Relaxed structures from a DFT study of an Al vacancy near the interface of pseudomorphic Al0.5Ga0.5N on GaN(0001)

They can include metastable forms and reference structures, such as a clean host or a free molecule. Learned potentials proposed many of the starting structures, and made any amorphous part.

A periodic cell (Al39Ga120N160, charge +4, net moment 1 μB), relaxed in HSE06:
319
Lattice="12.7344 0 0 0 11.0283 0 0 0 25.6158" pbc="T T T"
N 0.006 1.843 0.74
N 3.183 1.841 0.696
N 6.37 1.843 0.738
N 9.552 1.841 0.693
N 1.592 4.597 0.695
N 4.778 4.6 0.739
N 7.959 4.598 0.693
N 11.148 4.6 0.738
N 0 7.358 0.694
N 3.187 7.36 0.739
N 6.367 7.356 0.694
N 9.555 7.358 0.738
N 1.596 10.117 0.739
N 4.774 10.114 0.693
N 7.963 10.115 0.737
N 11.144 10.114 0.694
Ga 4.771 0.921 1.346
Ga 11.139 0.921 1.345
Ga 3.18 3.677 1.347
Ga 9.547 3.678 1.342
Ga 1.588 6.436 1.342
Ga 7.955 6.435 1.343
Ga 6.364 9.193 1.343
Ga 12.732 9.193 1.345
Ga 1.599 0.927 1.362
Ga 7.966 0.926 1.355
Ga 0.006 3.683 1.359
Ga 6.374 3.683 1.356
Ga 4.782 6.441 1.356
Ga 11.149 6.441 1.355
Ga 3.19 9.2 1.359
Ga 9.557 9.198 1.355
N 1.589 0.926 3.324
N 4.768 0.925 3.311
N 7.955 0.926 3.312
N 11.136 0.926 3.31
N 3.178 3.68 3.311
N 6.365 3.683 3.313
N 9.543 3.681 3.304
N 12.731 3.682 3.318
N 1.586 6.439 3.304
N 4.774 6.441 3.313
N 7.952 6.438 3.305
N 11.139 6.441 3.311
N 3.18 9.199 3.318
N 6.361 9.196 3.305
N 9.547 9.198 3.313
N 12.73 9.197 3.31
Ga 3.18 1.845 3.937
Ga 6.363 1.845 3.926
Ga 9.543 1.846 3.929
Ga 12.728 1.843 3.932
Ga 1.588 4.604 3.927
Ga 4.773 4.602 3.926
Ga 7.954 4.603 3.93
Ga 11.133 4.602 3.923
Ga 3.179 7.357 3.924
Ga 6.365 7.361 3.93
Ga 9.543 7.358 3.925
Ga 12.729 7.358 3.926
Ga 1.587 10.115 3.933
Ga 4.774 10.115 3.93
Ga 7.952 10.116 3.928
Ga 11.136 10.115 3.928
N 3.172 1.845 5.919
N 6.356 1.845 5.897
N 9.534 1.846 5.899
N 12.723 1.843 5.915
N 1.582 4.606 5.897
N 4.77 4.603 5.897
N 7.947 4.602 5.898
N 11.127 4.604 5.892
N 3.175 7.36 5.895
N 6.359 7.363 5.898
N 9.538 7.36 5.894
N 12.723 7.359 5.895
N 1.583 10.118 5.918
N 4.769 10.117 5.901
N 7.947 10.119 5.9
N 11.129 10.116 5.897
Ga 1.579 0.927 6.512
Ga 4.774 0.923 6.504
Ga 7.943 0.926 6.514
Ga 11.118 0.923 6.499
Ga 3.176 3.696 6.498
Ga 6.359 3.681 6.511
Ga 9.536 3.684 6.508
Ga 12.718 3.694 6.493
Ga 1.582 6.447 6.501
Ga 4.77 6.443 6.504
Ga 7.948 6.44 6.508
Ga 11.127 6.442 6.503
Ga 3.184 9.193 6.503
Ga 6.36 9.198 6.514
Ga 9.534 9.195 6.507
Ga 12.714 9.193 6.498
N 4.767 0.923 8.489
N 7.931 0.928 8.497
N 11.107 0.923 8.481
N 3.171 3.703 8.48
N 6.354 3.674 8.493
N 9.531 3.683 8.483
N 12.711 3.7 8.475
N 1.577 6.45 8.476
N 4.767 6.445 8.481
N 7.943 6.439 8.482
N 11.122 6.444 8.48
N 3.183 9.192 8.492
N 6.35 9.203 8.492
N 9.53 9.199 8.483
N 12.708 9.193 8.48
N 1.573 0.929 8.559
Ga 3.208 1.877 9.033
Ga 12.667 1.873 9.032
Ga 1.576 10.067 9.038
Ga 6.348 1.844 9.115
Ga 9.516 1.851 9.093
Ga 1.571 4.617 9.07
Ga 4.776 4.614 9.083
Ga 7.943 4.605 9.094
Ga 11.11 4.612 9.086
Ga 3.175 7.348 9.088
Ga 6.36 7.363 9.091
Ga 9.528 7.361 9.091
Ga 12.713 7.352 9.083
Ga 4.77 10.119 9.104
Ga 7.943 10.117 9.099
Ga 11.116 10.113 9.085
N 1.563 4.615 11.047
N 6.305 1.831 11.126
N 9.514 1.846 11.073
N 3.168 1.874 11.084
N 12.683 1.859 11.078
N 4.768 4.608 11.059
N 7.938 4.599 11.071
N 11.114 4.602 11.068
N 3.168 7.353 11.073
N 6.358 7.368 11.066
N 9.528 7.362 11.067
N 12.716 7.363 11.062
N 1.576 10.097 11.087
N 4.756 10.135 11.107
N 7.94 10.119 11.077
N 11.125 10.119 11.067
Ga 1.562 0.933 11.209
Ga 3.163 3.722 11.633
Ga 12.711 3.712 11.65
Ga 4.708 0.929 11.717
Ga 7.924 0.921 11.688
Ga 11.09 0.917 11.665
Ga 6.352 3.686 11.685
Ga 9.523 3.684 11.688
Ga 1.568 6.449 11.676
Ga 4.778 6.446 11.668
Ga 7.943 6.438 11.689
Ga 11.115 6.445 11.664
Ga 3.185 9.179 11.667
Ga 6.362 9.195 11.69
Ga 9.528 9.194 11.682
Ga 12.695 9.189 11.666
N 0.013 3.719 13.631
N 3.15 4 13.572
N 4.829 6.473 13.641
N 11.145 6.462 13.633
N 3.227 9.177 13.646
N 9.575 9.22 13.65
N 7.931 0.934 13.66
N 11.073 0.902 13.658
N 6.39 3.688 13.662
N 9.508 3.654 13.674
N 7.93 6.415 13.669
N 1.533 6.45 13.669
N 6.345 9.178 13.672
N 12.683 9.179 13.659
N 4.615 0.908 13.854
Al 12.683 7.328 14.248
Al 9.476 1.844 14.255
Ga 6.39 1.883 14.339
Ga 4.839 4.641 14.272
Al 7.959 4.606 14.26
Ga 11.079 4.647 14.269
Al 1.526 4.656 14.263
Ga 3.204 7.284 14.269
Al 6.395 7.354 14.254
Ga 9.533 7.367 14.271
Al 4.795 9.989 14.309
Ga 7.962 10.11 14.284
Al 11.117 10.108 14.267
Ga 12.391 2.038 14.354
Ga 1.597 9.731 14.365
N 3.391 1.19 14.456
N 3.317 1.37 15.702
N 9.547 1.817 16.144
N 1.562 4.579 16.145
N 6.37 7.325 16.147
N 12.695 7.333 16.14
N 0.061 1.852 16.179
N 4.84 4.624 16.223
N 7.942 4.571 16.154
N 11.189 4.603 16.218
N 3.224 7.35 16.224
N 9.592 7.365 16.225
N 4.785 10.02 16.174
N 1.623 10.074 16.211
N 8.008 10.126 16.234
N 11.12 10.089 16.151
N 6.452 1.863 16.261
Al 1.563 0.852 16.725
Ga 4.938 0.819 16.823
Al 8.016 0.911 16.829
Ga 11.116 0.885 16.837
Al 0.012 3.697 16.832
Al 6.414 3.684 16.84
Ga 9.552 3.669 16.821
Ga 7.977 6.417 16.823
Al 11.143 6.43 16.815
Ga 1.564 6.482 16.828
Al 4.831 6.478 16.818
Ga 6.421 9.148 16.839
Al 3.231 9.158 16.842
Al 9.563 9.181 16.815
Ga 12.683 9.159 16.844
Ga 3.196 4.024 16.909
N 1.672 0.949 18.587
N 4.76 0.9 18.725
N 8.019 0.937 18.702
N 0.05 3.692 18.69
N 3.168 3.663 18.744
N 6.42 3.699 18.707
N 4.825 6.452 18.693
N 11.194 6.451 18.692
N 3.233 9.203 18.699
N 9.605 9.21 18.694
N 11.14 0.902 18.758
N 9.537 3.656 18.76
N 1.572 6.412 18.758
N 7.944 6.413 18.765
N 6.358 9.168 18.771
N 12.72 9.174 18.765
Ga 0.037 1.841 19.342
Al 3.201 1.826 19.325
Ga 1.622 10.116 19.344
Ga 6.408 1.847 19.363
Al 9.565 1.839 19.362
Al 1.574 4.599 19.373
Ga 4.835 4.614 19.386
Al 7.978 4.596 19.362
Ga 11.157 4.603 19.363
Al 0 7.346 19.364
Al 6.386 7.347 19.365
Ga 3.208 7.35 19.371
Ga 9.574 7.358 19.361
Al 4.791 10.094 19.356
Ga 7.992 10.112 19.368
Al 11.147 10.103 19.362
N 3.16 1.82 21.197
N 9.534 1.819 21.234
N 1.571 4.576 21.233
N 7.938 4.575 21.236
N 6.343 7.331 21.237
N 12.714 7.334 21.234
N 4.753 10.094 21.225
N 11.121 10.091 21.233
N 0.054 1.853 21.278
N 6.409 1.855 21.297
N 4.816 4.614 21.307
N 11.188 4.613 21.299
N 3.225 7.371 21.303
N 9.595 7.371 21.302
N 1.636 10.139 21.279
N 8.004 10.127 21.305
Al 1.614 0.926 21.884
Ga 4.776 0.915 21.886
Al 7.98 0.922 21.89
Ga 11.149 0.914 21.887
Al 0.017 3.678 21.887
Ga 3.184 3.667 21.891
Al 6.39 3.679 21.893
Ga 9.554 3.671 21.893
Ga 1.592 6.431 21.897
Al 4.793 6.442 21.897
Ga 7.962 6.428 21.893
Al 11.16 6.438 21.891
Ga 0.003 9.189 21.887
Al 3.202 9.2 21.884
Ga 6.37 9.186 21.891
Al 9.57 9.194 21.892
N 1.637 0.944 23.764
N 4.746 0.904 23.827
N 8.002 0.944 23.771
N 11.121 0.904 23.829
N 0.044 3.696 23.768
N 3.157 3.656 23.829
N 6.409 3.699 23.773
N 9.526 3.66 23.834
N 1.566 6.416 23.836
N 7.933 6.417 23.835
N 4.816 6.456 23.775
N 11.186 6.456 23.772
N 3.224 9.215 23.766
N 6.339 9.175 23.832
N 9.595 9.214 23.773
N 12.712 9.176 23.829
Ga 0.015 1.844 24.411
Al 3.187 1.838 24.42
Ga 6.38 1.844 24.41
Al 9.555 1.839 24.416
Al 1.594 4.594 24.418
Ga 4.788 4.601 24.411
Al 7.963 4.597 24.418
Ga 11.157 4.601 24.41
Al 0.003 7.354 24.417
Ga 3.196 7.361 24.411
Al 6.371 7.354 24.418
Ga 9.564 7.359 24.41
Ga 1.606 10.118 24.41
Al 4.777 10.111 24.416
Ga 7.972 10.116 24.409
Al 11.147 10.111 24.416

A periodic cell (Al79Ga240N320, charge +4, net moment 1 μB), relaxed in HSE06:
639
Lattice="12.7344 11.0283 0 -12.7344 11.0283 0 0 0 25.6158" pbc="T T T"
N 0.005 1.839 0.733
N -4.777 4.595 0.683
N -1.588 4.596 0.73
N 1.591 4.593 0.687
N 4.776 4.596 0.732
N -6.369 7.353 0.685
N -3.182 7.354 0.729
N -0.002 7.351 0.684
N 3.186 7.354 0.729
N 6.365 7.351 0.685
N -11.14 10.113 0.733
N -7.962 10.11 0.688
N -4.775 10.111 0.73
N -1.595 10.109 0.684
N 1.593 10.111 0.726
N 4.774 10.109 0.681
N 7.962 10.111 0.727
N 11.143 10.109 0.686
N -9.553 12.865 0.691
N -6.367 12.867 0.733
N -3.187 12.866 0.685
N 0.001 12.868 0.727
N 3.182 12.866 0.681
N 6.37 12.868 0.726
N 9.552 12.865 0.684
N -4.778 15.622 0.686
N -1.59 15.625 0.729
N 1.59 15.623 0.684
N 4.777 15.626 0.728
N -3.181 18.382 0.729
N -0.001 18.382 0.686
N 3.186 18.385 0.73
Ga -3.189 3.674 1.334
Ga 3.179 3.674 1.342
Ga -4.781 6.431 1.336
Ga -1.587 6.438 1.348
Ga 1.586 6.433 1.335
Ga -6.372 9.188 1.338
Ga -0.005 9.19 1.335
Ga 3.188 9.196 1.347
Ga 6.362 9.189 1.334
Ga 9.555 9.193 1.348
Ga -7.964 11.945 1.343
Ga -1.597 11.945 1.336
Ga 4.77 11.945 1.333
Ga 11.138 11.945 1.338
Ga 1.596 11.951 1.347
Ga 7.963 11.951 1.346
Ga -3.188 14.701 1.337
Ga 0.005 14.707 1.349
Ga 3.178 14.701 1.334
Ga 6.372 14.707 1.347
Ga -4.78 17.459 1.337
Ga -1.587 17.464 1.349
Ga 1.587 17.458 1.335
Ga 4.781 17.464 1.349
Ga -0.004 20.216 1.339
Ga 0.005 3.679 1.353
Ga 4.781 6.438 1.35
Ga -9.546 9.193 1.354
Ga -3.179 9.194 1.35
Ga -11.137 11.95 1.358
Ga -4.77 11.95 1.352
Ga -6.361 14.708 1.352
N -3.189 3.677 3.295
N -0.001 3.677 3.312
N 3.18 3.675 3.307
N -4.781 6.434 3.297
N -1.594 6.437 3.304
N 1.587 6.435 3.297
N 4.775 6.435 3.306
N -9.553 9.193 3.314
N -6.372 9.191 3.3
N -3.186 9.194 3.307
N -0.006 9.192 3.295
N 3.182 9.194 3.302
N 6.363 9.191 3.295
N 9.55 9.192 3.304
N -11.143 11.949 3.319
N -7.965 11.948 3.308
N -4.778 11.949 3.308
N -1.598 11.948 3.297
N 4.77 11.948 3.293
N 7.958 11.949 3.302
N 11.14 11.948 3.303
N 1.59 11.95 3.302
N -6.368 14.706 3.309
N -3.189 14.704 3.299
N -0.001 14.706 3.304
N 3.179 14.704 3.295
N 6.366 14.707 3.303
N -4.78 17.46 3.298
N -1.593 17.463 3.306
N 1.588 17.461 3.298
N 4.775 17.464 3.306
N -0.002 20.219 3.304
Ga -0.005 1.839 3.932
Ga -4.78 4.598 3.927
Ga -1.6 4.599 3.923
Ga 1.59 4.602 3.928
Ga 4.775 4.599 3.928
Ga -6.369 7.354 3.931
Ga -3.189 7.355 3.926
Ga -0.004 7.358 3.927
Ga 3.18 7.357 3.924
Ga 6.367 7.356 3.928
Ga -11.146 10.108 3.935
Ga -7.959 10.109 3.933
Ga -4.779 10.111 3.931
Ga -1.594 10.113 3.93
Ga 1.587 10.112 3.924
Ga 4.773 10.112 3.927
Ga 7.954 10.11 3.924
Ga 11.138 10.109 3.928
Ga -9.552 12.869 3.939
Ga -6.368 12.868 3.93
Ga -3.186 12.868 3.933
Ga -0.004 12.866 3.926
Ga 3.181 12.867 3.927
Ga 6.361 12.867 3.923
Ga 9.545 12.87 3.926
Ga -4.776 15.625 3.932
Ga -1.596 15.622 3.927
Ga 1.59 15.622 3.928
Ga 4.771 15.622 3.924
Ga -3.188 18.379 3.926
Ga -0.002 18.377 3.929
Ga 3.18 18.377 3.927
N -0.005 1.839 5.91
N -4.783 4.598 5.89
N -1.602 4.601 5.888
N 1.586 4.603 5.894
N 4.774 4.599 5.895
N -6.374 7.356 5.896
N -3.192 7.357 5.889
N -0.008 7.358 5.889
N 3.179 7.357 5.887
N 6.364 7.356 5.89
N -11.147 10.111 5.915
N -7.963 10.111 5.901
N -4.784 10.113 5.898
N -1.599 10.113 5.891
N 1.585 10.112 5.887
N 4.771 10.112 5.888
N 7.953 10.111 5.887
N 11.135 10.108 5.893
N -9.557 12.868 5.917
N -6.373 12.868 5.897
N -3.193 12.867 5.896
N -0.008 12.867 5.889
N 3.177 12.867 5.888
N 6.36 12.868 5.886
N 9.542 12.87 5.89
N -4.782 15.623 5.896
N -1.599 15.621 5.89
N 1.586 15.623 5.891
N 4.769 15.623 5.888
N -3.19 18.379 5.89
N -0.006 18.377 5.893
N 3.178 18.379 5.894
Ga -3.194 3.681 6.51
Ga -0.012 3.692 6.499
Ga 3.18 3.693 6.505
Ga -4.781 6.435 6.514
Ga -1.6 6.443 6.51
Ga 1.586 6.449 6.508
Ga 4.771 6.443 6.51
Ga -9.547 9.182 6.511
Ga -6.369 9.19 6.522
Ga -3.189 9.195 6.516
Ga -0.006 9.198 6.513
Ga 3.177 9.197 6.512
Ga 6.36 9.194 6.512
Ga 9.538 9.187 6.511
Ga -11.15 11.949 6.518
Ga -7.954 11.945 6.513
Ga -4.781 11.95 6.524
Ga 1.585 11.95 6.514
Ga 4.767 11.95 6.512
Ga 7.947 11.948 6.51
Ga 11.124 11.945 6.503
Ga -1.598 11.95 6.517
Ga -6.369 14.705 6.52
Ga -3.189 14.704 6.518
Ga -0.006 14.702 6.514
Ga 3.178 14.703 6.513
Ga 6.36 14.704 6.511
Ga -4.782 17.462 6.515
Ga -1.601 17.456 6.513
Ga 1.586 17.456 6.514
Ga 4.772 17.457 6.514
Ga -0.014 20.21 6.506
N -3.194 3.68 8.477
N -0.016 3.695 8.475
N 3.178 3.699 8.482
N -4.783 6.437 8.479
N -1.603 6.445 8.478
N 1.583 6.449 8.473
N 4.769 6.446 8.478
N -9.545 9.182 8.494
N -6.378 9.194 8.495
N -3.195 9.197 8.483
N -0.01 9.2 8.476
N 3.175 9.197 8.478
N 6.36 9.195 8.475
N 9.54 9.188 8.48
N -7.96 11.945 8.493
N 4.766 11.95 8.475
N 7.946 11.947 8.477
N 11.119 11.944 8.477
N -4.792 11.952 8.5
N -1.604 11.952 8.481
N 1.581 11.951 8.479
N -6.375 14.698 8.495
N -3.194 14.703 8.483
N -0.009 14.704 8.48
N 3.176 14.704 8.476
N 6.36 14.704 8.477
N -4.785 17.46 8.48
N -1.604 17.456 8.482
N 1.585 17.458 8.481
N 4.771 17.457 8.482
N -0.017 20.208 8.482
N -11.152 11.95 8.554
Ga -0.058 1.869 9.042
Ga -9.519 12.901 9.046
Ga -4.789 4.599 9.098
Ga -1.618 4.615 9.095
Ga 1.577 4.623 9.08
Ga 4.782 4.618 9.094
Ga -6.373 7.349 9.102
Ga -3.197 7.361 9.102
Ga -0.011 7.369 9.096
Ga 3.176 7.366 9.1
Ga 6.365 7.362 9.099
Ga -11.152 10.058 9.051
Ga -7.958 10.11 9.115
Ga -4.781 10.111 9.112
Ga -1.6 10.116 9.103
Ga 1.582 10.116 9.104
Ga 4.768 10.115 9.1
Ga 7.946 10.11 9.1
Ga 11.123 10.103 9.093
Ga -6.374 12.868 9.128
Ga -3.191 12.868 9.11
Ga -0.01 12.865 9.106
Ga 3.174 12.866 9.101
Ga 6.351 12.866 9.101
Ga 9.523 12.874 9.093
Ga -4.778 15.626 9.107
Ga -1.601 15.615 9.105
Ga 1.585 15.614 9.101
Ga 4.766 15.614 9.102
Ga -3.195 18.376 9.102
Ga -0.012 18.36 9.097
Ga 3.18 18.358 9.102
N 1.57 4.618 11.048
N -0.037 1.856 11.079
N -4.785 4.599 11.064
N -1.611 4.605 11.069
N 4.774 4.61 11.063
N -6.377 7.356 11.07
N -3.201 7.359 11.07
N -0.013 7.367 11.062
N 3.174 7.359 11.071
N 6.368 7.361 11.064
N -11.151 10.089 11.091
N -7.975 10.128 11.111
N -4.793 10.113 11.082
N -1.604 10.116 11.066
N 1.58 10.113 11.07
N 4.771 10.114 11.064
N 7.953 10.11 11.068
N 11.138 10.11 11.068
N -9.558 12.899 11.09
N -6.42 12.855 11.132
N -3.207 12.866 11.077
N -0.017 12.863 11.072
N 3.175 12.866 11.064
N 6.354 12.865 11.067
N 9.539 12.872 11.064
N -4.787 15.621 11.075
N -1.606 15.615 11.072
N 1.584 15.618 11.066
N 4.765 15.616 11.069
N -3.193 18.377 11.071
N -0.006 18.373 11.068
N 3.173 18.369 11.075
Ga -11.162 11.954 11.23
Ga 3.168 3.727 11.644
Ga -3.204 3.682 11.691
Ga -0.015 3.716 11.657
Ga -4.783 6.432 11.699
Ga -1.604 6.456 11.679
Ga 1.575 6.465 11.69
Ga 4.775 6.459 11.682
Ga -9.542 9.161 11.678
Ga -6.365 9.182 11.703
Ga -3.188 9.198 11.694
Ga -0.013 9.207 11.7
Ga 3.177 9.206 11.69
Ga 6.356 9.197 11.699
Ga 9.532 9.183 11.689
Ga -4.789 11.946 11.705
Ga -1.607 11.949 11.705
Ga 4.761 11.948 11.701
Ga 7.938 11.946 11.682
Ga 11.102 11.937 11.672
Ga -8.015 11.951 11.731
Ga 1.583 11.952 11.693
Ga -6.375 14.715 11.696
Ga -3.196 14.7 11.707
Ga -0.009 14.698 11.693
Ga 3.174 14.695 11.703
Ga 6.36 14.7 11.689
Ga -1.608 17.447 11.685
Ga 1.58 17.441 11.697
Ga 4.778 17.445 11.686
Ga -4.787 17.462 11.701
Ga -0.032 20.194 11.677
N 0.023 3.723 13.633
N 3.15 4.004 13.577
N -1.57 6.475 13.643
N 4.813 6.492 13.648
N -9.505 9.159 13.65
N 7.972 11.958 13.642
N 6.401 14.713 13.649
N -1.584 17.46 13.645
N 4.821 17.455 13.648
N -3.213 3.656 13.672
N -4.8 6.409 13.672
N 1.54 6.461 13.67
N -6.392 9.159 13.679
N -3.163 9.216 13.655
N -0.041 9.194 13.672
N 3.209 9.221 13.65
N 6.338 9.186 13.671
N 9.583 9.207 13.65
N -1.639 11.934 13.676
N 4.737 11.932 13.673
N 11.094 11.921 13.66
N -4.786 11.963 13.67
N 1.613 11.97 13.651
N -6.348 14.722 13.668
N -3.229 14.68 13.68
N 0.02 14.717 13.652
N 3.15 14.683 13.675
N -4.812 17.446 13.676
N 1.553 17.43 13.676
N -0.047 20.178 13.663
N -8.112 11.925 13.856
Al -4.788 4.591 14.256
Ga -1.649 4.663 14.27
Al 1.53 4.681 14.264
Ga 4.836 4.667 14.272
Al -6.354 7.321 14.26
Ga -3.195 7.369 14.273
Al -0.021 7.394 14.251
Ga 3.183 7.384 14.263
Al 6.38 7.38 14.254
Al -7.939 9.973 14.315
Ga -4.768 10.106 14.288
Al -1.6 10.121 14.259
Ga 1.589 10.123 14.27
Al 4.771 10.117 14.255
Ga 7.954 10.11 14.27
Al 11.122 10.092 14.268
Ga -6.321 12.916 14.341
Al -3.189 12.865 14.263
Ga -0.006 12.863 14.272
Al 3.175 12.861 14.257
Ga 6.351 12.862 14.271
Al 9.48 12.871 14.253
Al -4.765 15.634 14.264
Ga -1.599 15.603 14.274
Al 1.583 15.595 14.259
Ga 4.781 15.594 14.273
Al -0.035 18.303 14.258
Ga 3.206 18.274 14.28
Ga -3.19 18.376 14.272
Ga -0.338 2.043 14.356
Ga -11.137 9.698 14.373
N -9.34 12.215 14.448
N -9.421 12.386 15.695
N 1.556 4.586 16.148
N -0.043 7.344 16.148
N 6.356 7.352 16.15
N 9.534 12.843 16.144
N -0.032 18.346 16.148
N 0.056 1.853 16.183
N -4.797 4.563 16.151
N -1.549 4.606 16.22
N 4.835 4.637 16.226
N -6.387 7.303 16.153
N -3.152 7.363 16.229
N 3.218 7.372 16.228
N -7.956 10.011 16.179
N -11.115 10.067 16.213
N -4.74 10.118 16.241
N -1.626 10.093 16.155
N 1.621 10.126 16.228
N 4.749 10.092 16.152
N 7.998 10.13 16.226
N 11.118 10.084 16.153
N -3.206 12.847 16.157
N 3.154 12.844 16.153
N 0.031 12.879 16.229
N 6.403 12.878 16.226
N -4.805 15.609 16.159
N -1.563 15.633 16.23
N 1.56 15.595 16.154
N 4.809 15.626 16.228
N -3.148 18.396 16.228
N 3.217 18.37 16.228
N -6.292 12.892 16.264
Al -11.179 11.873 16.718
Ga -3.194 3.668 16.811
Al 0.008 3.703 16.827
Ga -4.77 6.407 16.812
Al -1.588 6.444 16.806
Ga 1.563 6.511 16.816
Al 4.815 6.506 16.806
Al -9.508 9.134 16.84
Ga -6.321 9.124 16.833
Al -3.163 9.187 16.808
Ga -0.011 9.207 16.809
Al 3.193 9.213 16.8
Ga 6.365 9.205 16.808
Al 9.546 9.183 16.804
Ga -7.8 11.839 16.814
Al -4.718 11.937 16.824
Ga -1.588 11.943 16.81
Ga 4.767 11.944 16.805
Al 7.96 11.948 16.802
Ga 11.099 11.909 16.828
Al 1.6 11.952 16.8
Al -6.328 14.719 16.834
Ga -3.184 14.696 16.812
Al 0.007 14.698 16.802
Ga 3.177 14.688 16.807
Al 6.377 14.697 16.802
Al -1.593 17.447 16.806
Ga 1.581 17.427 16.815
Al 4.795 17.435 16.809
Ga -4.774 17.462 16.812
Ga -0.054 20.162 16.838
Ga 3.191 4.042 16.904
N -11.069 11.975 18.584
N 0.045 3.691 18.689
N 3.162 3.664 18.741
N -1.55 6.446 18.691
N 4.817 6.455 18.689
N -9.509 9.2 18.7
N -3.142 9.204 18.695
N 3.223 9.209 18.689
N 9.595 9.212 18.689
N -7.984 11.925 18.722
N -4.732 11.961 18.704
N 1.631 11.965 18.691
N 8.007 11.967 18.688
N -6.325 14.727 18.707
N 0.038 14.722 18.692
N 6.41 14.72 18.69
N -1.551 17.482 18.692
N 4.816 17.476 18.694
N -3.204 3.653 18.757
N -4.799 6.408 18.762
N 1.566 6.413 18.756
N -6.386 9.162 18.772
N -0.027 9.17 18.76
N 6.344 9.175 18.759
N -1.619 11.927 18.763
N 4.751 11.929 18.759
N 11.133 11.928 18.755
N -3.21 14.685 18.764
N 3.157 14.684 18.76
N -4.8 17.445 18.762
N 1.564 17.44 18.762
N -0.021 20.201 18.764
Ga 0.028 1.84 19.329
Al -4.778 4.586 19.341
Ga -1.589 4.603 19.349
Al -6.365 7.334 19.35
Ga -3.171 7.354 19.346
Al -0.008 7.355 19.345
Ga 3.2 7.37 19.349
Al 6.376 7.359 19.344
Ga -11.12 10.109 19.332
Al -7.951 10.088 19.346
Al -1.592 10.106 19.342
Ga 1.605 10.118 19.341
Al 4.775 10.11 19.338
Ga 7.974 10.116 19.343
Al 11.139 10.1 19.349
Al -9.54 12.855 19.314
Al -3.175 12.863 19.348
Ga 0.015 12.869 19.341
Al 3.182 12.86 19.337
Ga 6.381 12.869 19.34
Al 9.549 12.864 19.343
Al -4.761 15.626 19.35
Ga -1.574 15.625 19.344
Al 1.59 15.61 19.341
Ga 4.789 15.617 19.343
Ga -3.167 18.385 19.345
Al 0 18.364 19.349
Al 1.568 4.605 19.362
Ga 4.828 4.621 19.373
Ga -4.751 10.106 19.355
Ga -6.335 12.873 19.352
Ga 3.199 18.362 19.354
N -4.803 4.571 21.226
N 1.565 4.573 21.228
N -6.397 7.329 21.231
N -0.029 7.329 21.227
N 6.336 7.331 21.227
N -7.988 10.092 21.221
N -1.623 10.087 21.227
N 4.745 10.088 21.224
N 11.115 10.09 21.226
N -9.581 12.847 21.192
N -3.215 12.846 21.231
N 3.154 12.845 21.224
N 9.528 12.844 21.224
N -4.806 15.604 21.231
N 1.561 15.603 21.226
N -0.029 18.362 21.229
N 0.049 1.851 21.273
N -1.552 4.608 21.294
N 4.809 4.612 21.302
N -3.147 7.366 21.296
N 3.218 7.368 21.295
N -11.104 10.137 21.275
N -4.74 10.124 21.301
N 1.626 10.125 21.294
N 7.996 10.126 21.294
N -6.336 12.882 21.294
N 0.034 12.883 21.295
N 6.406 12.882 21.293
N -1.557 15.642 21.296
N 4.811 15.639 21.295
N -3.148 18.399 21.296
N 3.219 18.398 21.298
Ga -3.19 3.668 21.876
Al 0.01 3.675 21.874
Ga 3.178 3.666 21.878
Ga -4.779 6.423 21.876
Al -1.581 6.435 21.876
Ga 1.586 6.433 21.88
Al 4.786 6.444 21.881
Al -9.539 9.192 21.871
Ga -6.37 9.18 21.877
Al -3.171 9.191 21.877
Ga -0.006 9.186 21.873
Al 3.193 9.197 21.873
Ga 6.361 9.187 21.872
Al 9.56 9.193 21.875
Ga -7.965 11.94 21.875
Al -4.762 11.948 21.878
Ga -1.596 11.94 21.874
Ga 4.77 11.942 21.869
Al 7.97 11.949 21.872
Ga 11.141 11.94 21.872
Al -11.126 11.951 21.873
Al 1.602 11.951 21.871
Al -6.351 14.707 21.882
Ga -3.186 14.698 21.877
Al 0.01 14.706 21.873
Ga 3.178 14.695 21.871
Al 6.377 14.705 21.872
Ga -4.78 17.457 21.877
Al -1.582 17.464 21.876
Ga 1.586 17.451 21.878
Al 4.786 17.46 21.877
Ga -0.004 20.213 21.873
N -3.213 3.656 23.825
N 0.04 3.692 23.76
N 3.153 3.653 23.823
N -4.806 6.413 23.826
N 1.561 6.411 23.826
N -1.553 6.451 23.763
N 4.813 6.452 23.766
N -9.514 9.213 23.759
N -6.401 9.172 23.826
N -3.146 9.209 23.765
N -0.031 9.169 23.824
N 3.222 9.209 23.761
N 6.337 9.171 23.823
N 9.592 9.212 23.763
N -7.993 11.929 23.822
N -1.624 11.927 23.825
N 4.745 11.928 23.822
N 11.118 11.93 23.821
N -11.101 11.969 23.758
N -4.74 11.968 23.765
N 1.629 11.967 23.761
N 8 11.968 23.761
N -6.33 14.724 23.766
N -3.215 14.686 23.827
N 0.037 14.725 23.762
N 3.152 14.685 23.823
N 6.406 14.724 23.761
N -4.806 17.443 23.826
N 1.561 17.443 23.827
N -1.553 17.483 23.764
N 4.812 17.482 23.765
N -0.026 20.202 23.822
Ga 0.011 1.84 24.401
Al -4.778 4.592 24.404
Ga -1.583 4.598 24.397
Al 1.59 4.592 24.407
Ga 4.785 4.599 24.401
Al -6.369 7.349 24.405
Ga -3.176 7.355 24.397
Al -0.002 7.351 24.405
Ga 3.192 7.358 24.399
Al 6.367 7.352 24.406
Ga -11.132 10.113 24.4
Al -7.961 10.107 24.407
Ga -4.767 10.112 24.398
Al -1.593 10.107 24.404
Ga 1.6 10.114 24.394
Al 4.774 10.108 24.402
Ga 7.968 10.113 24.395
Al 11.143 10.108 24.405
Al -9.551 12.863 24.412
Ga -6.359 12.869 24.401
Al -3.184 12.864 24.405
Ga 0.008 12.869 24.395
Al 3.182 12.864 24.401
Ga 6.375 12.869 24.393
Al 9.551 12.864 24.404
Al -4.775 15.622 24.407
Ga -1.582 15.627 24.397
Al 1.591 15.62 24.404
Ga 4.783 15.625 24.395
Ga -3.174 18.384 24.397
Al 0 18.379 24.405
Ga 3.192 18.383 24.397
